{"compound": "gas-phase reaction InCp + HBr = InBr + CpH", "method": "ωB97X-D3(BJ)", "length of the reacting In–C bond in the first reactant [angstrom]": 2.59, "Mayer bond order (MBO) of the reactive In–C bond in the first reactant": 1.35, "In Hirshfeld charge (first reactant) [e]": 0.23, "R_H–Br (reacting bond in reactant 2) [angstrom]": 1.42, "BO_Mayer(H–Br) of the reacting bond in reactant 2": 0.99}